First-principles data

Task: estimate the PET-OMat-S (machine-learned potential) result for Ge2S7SeSiSn (space group No. 1).
Answer: enthalpy of formation -0.39 eV/atom

Task: estimate the HSE06 result for the (100) Ca2Pd3Sb2 surface (space group No. 12) (14.9 Å thick film).
Answer: computed band gap 0.00 eV

Task: estimate the r²SCAN result for substitutional Ge on the In site (GeIn) in BiIn2Mg (space group No. 123) (1/16 substitution) (remark: doubtful: this method may have relaxed the cell to another structure than the given one).
Answer: lattice parameter c 5.574 Å, mean dopant–neighbour distance over the 12 closest atoms 3.283 Å and change in cell volume per atom -0.642 %

Q: What does optPBE-vdW give for the (11-20) LuNaPo2 surface (space group No. 166) (8.8 Å thick film) (remark: doubtful: it includes the strain energy of another functional's geometry)?
A: The surface energy γ is 0.51 J m⁻².

Q: What does HSE06 give for Br6CaPb2 (space group No. 12)?
A: The electron effective mass m* is 0.53 m_e.

Q: What does r2SCAN+SOC give for Mo3TaW5 (space group No. 2)?
A: The density of states N(E) averaged over approximately EF ± 0.4 eV is 0.404 states/eV per atom.

Task: estimate the MVS result for a neutral missing Al atom (VAl) (3-fold site) in Ag2Al3Ni (space group No. 187) (supercell of 24 atoms).
Answer: density of states N(E) averaged over approximately EF ± 0.4 eV 0.329 states/eV per atom

Task: estimate the HSE06 result for B2Cu2S2SeTe (space group No. 5).
Answer: cell volume per atom 16.6 Å³/atom

Q: What does SG4 give for the (101) SbZnZr4 surface (space group No. 124) (6.5 Å thick film) (remark: doubtful: it includes the strain energy of another functional's geometry)?
A: The surface energy γ is 1.72 J m⁻².

Task: estimate the r²SCAN result for substitutional Cl on the S site (ClS) (next to 2 As) in diarsenic pentasulfide (space group No. 43) (1/30 substitution) (remark: doubtful: it includes the strain energy of another functional's geometry).
Answer: ΔE_sub 0.09 eV

Task: estimate the r2SCAN+SOC result for the (100) surface of PdZn3 (space group I4/mmm) (9.2 Å film).
Answer: workfunction 4.45 eV

Q: What does HSE06 give for MoPt6Ni5 (space group Cmmm)?
A: The density of states N(E) averaged over approximately EF ± 0.4 eV is 0.434 states/eV per atom, the electron spin polarization in an energy window around EF is -14.97 % and the maximum site-projected spin moment is 1.060 μB.

Task: estimate the r²SCAN result for the (010) AgInSTe surface (space group No. 9) (13.0 Å thick film).
Answer: ionisation energy 5.70 eV

Q: What does HSE06 give for substitutional Fe on the Zn site (FeZn) (site 4 of 4) in HgSe3Zn2 (space group No. 156) (1/12 substitution) (remark: doubtful: it includes the strain energy of another functional's geometry)?
A: The ΔE_sub is 0.98 eV.

Task: estimate the HSE06 result for substitutional Ge on the B site (GeB) in low-pressure magnesium boronitride (Ge doping level: 16.7%).
Answer: computed max. energy gap near EF 1.233 eV, computed energy separation between the highest filled and lowest empty states 1.233 eV, total spin moment per cell 1 μB and maximum site-projected spin moment 0.189 μB

Q: What does PBEsol+SOC give for the (0001) Al4Ir2Mn surface (space group No. 166) (13.4 Å thick film)?
A: The workfunction is 4.20 eV.